[r²SCAN] AlGdZn in P6_3/mmc, 155Gd nuclear gamma resonance (NGR) spectrum: Gd isomer shift relative to the SmPd3 source = 0.45 mm/s, e²qQ for Gd = -2.77 mm/s, main component V_zz of the EFG tensor at Gd = -6.29 ×10²¹ V/m², Gd-site field-gradient asymmetry parameter = 0.00
[r2SCAN+rVV10] CsRbGd2Te4 in P-6m2, 155Gd Mössbauer spectrum: Gd isomer shift relative to the SmPd3 source = 0.54 mm/s, e²qQ for Gd = 0.40 mm/s, main component V_zz of the EFG tensor at Gd = 0.91 ×10²¹ V/m², Gd-site field-gradient asymmetry parameter = 0.13
[r²SCAN] Cu2GdLuO2S2 in P4mm, 155Gd nuclear gamma resonance (NGR) spectrum: Gd isomer shift relative to the SmPd3 source = 0.50 mm/s, e²qQ for Gd = 4.17 mm/s, main component V_zz of the EFG tensor at Gd = 9.47 ×10²¹ V/m², Gd-site field-gradient asymmetry parameter = 0.00
[r²SCAN] ClGdO4W in C2/m, 155Gd nuclear gamma resonance (NGR) spectrum: Gd isomer shift relative to the SmPd3 source = 0.59 mm/s, e²qQ for Gd = 3.30 mm/s, main component V_zz of the EFG tensor at Gd = 7.50 ×10²¹ V/m², Gd-site field-gradient asymmetry parameter = 0.17
[r²SCAN] Fe5GdP3 in Pnma, 155Gd nuclear gamma resonance (NGR) spectrum: Gd isomer shift relative to the SmPd3 source = 0.53 mm/s, e²qQ for Gd = -1.38 mm/s, main component V_zz of the EFG tensor at Gd = -3.14 ×10²¹ V/m², Gd-site field-gradient asymmetry parameter = 0.59
[r²SCAN] Ga6Gd in P4/nbm, 155Gd nuclear gamma resonance (NGR) spectrum: Gd isomer shift relative to the SmPd3 source = 0.65 mm/s, e²qQ for Gd = -1.55 mm/s, main component V_zz of the EFG tensor at Gd = -3.52 ×10²¹ V/m², Gd-site field-gradient asymmetry parameter = 0.00
[r²SCAN] Gd2YIrAu2In3 in Amm2, 155Gd Mössbauer spectrum: Gd isomer shift relative to the SmPd3 source = 0.37 mm/s, e²qQ for Gd = 1.15 mm/s, main component V_zz of the EFG tensor at Gd = 2.62 ×10²¹ V/m², Gd-site field-gradient asymmetry parameter = 0.86
[r²SCAN] Cu2GdInO4 in P-3m1, 155Gd nuclear gamma resonance (NGR) spectrum: Gd isomer shift relative to the SmPd3 source = 0.49 mm/s, e²qQ for Gd = 7.80 mm/s, main component V_zz of the EFG tensor at Gd = 17.7 ×10²¹ V/m², Gd-site field-gradient asymmetry parameter = 0.00
[r²SCAN] CeGdO2S in P3m1, 155Gd Mössbauer spectrum: Gd isomer shift relative to the SmPd3 source = 0.54 mm/s, e²qQ for Gd = 0.43 mm/s, main component V_zz of the EFG tensor at Gd = 0.97 ×10²¹ V/m², Gd-site field-gradient asymmetry parameter = 0.00
[r²SCAN] F6GdRb2 in P-62m, 155Gd nuclear gamma resonance (NGR) spectrum: Gd isomer shift relative to the SmPd3 source = 0.62 mm/s, e²qQ for Gd = -1.46 mm/s, main component V_zz of the EFG tensor at Gd = -3.31 ×10²¹ V/m², Gd-site field-gradient asymmetry parameter = 0.00
[r²SCAN] GdBi4O8 in Cm, 155Gd Mössbauer spectrum: Gd isomer shift relative to the SmPd3 source = 0.51 mm/s, e²qQ for Gd = 3.43 mm/s, main component V_zz of the EFG tensor at Gd = 7.80 ×10²¹ V/m², Gd-site field-gradient asymmetry parameter = 0.13
[r²SCAN] double perovskite GdNbO6Sr2, 155Gd nuclear gamma resonance (NGR) spectrum: Gd isomer shift relative to the SmPd3 source = 0.44 mm/s, e²qQ for Gd = 1.55 mm/s, main component V_zz of the EFG tensor at Gd = 3.53 ×10²¹ V/m², Gd-site field-gradient asymmetry parameter = 0.24
[r²SCAN] GdLiP2S6 in P-1, 155Gd nuclear gamma resonance (NGR) spectrum: Gd isomer shift relative to the SmPd3 source = 0.60 mm/s, e²qQ for Gd = -3.62 mm/s, main component V_zz of the EFG tensor at Gd = -8.22 ×10²¹ V/m², Gd-site field-gradient asymmetry parameter = 0.62
[r²SCAN] FrGdW2O8 in C2/c, 155Gd Mössbauer spectrum: Gd isomer shift relative to the SmPd3 source = 0.60 mm/s, e²qQ for Gd = 4.96 mm/s, main component V_zz of the EFG tensor at Gd = 11.3 ×10²¹ V/m², Gd-site field-gradient asymmetry parameter = 0.87
[r2SCAN+rVV10] C6H8GdNO9S in P-1, 155Gd nuclear gamma resonance (NGR) spectrum: Gd isomer shift relative to the SmPd3 source = 0.61 mm/s, e²qQ for Gd = -2.45 mm/s, main component V_zz of the EFG tensor at Gd = -5.56 ×10²¹ V/m², Gd-site field-gradient asymmetry parameter = 0.74
[r2SCAN+rVV10] NH4Gd(C2O4)2·H2O in P2/c, 155Gd nuclear gamma resonance (NGR) spectrum: Gd isomer shift relative to the SmPd3 source = 0.58 mm/s, e²qQ for Gd = -1.72 mm/s, main component V_zz of the EFG tensor at Gd = -3.92 ×10²¹ V/m², Gd-site field-gradient asymmetry parameter = 0.59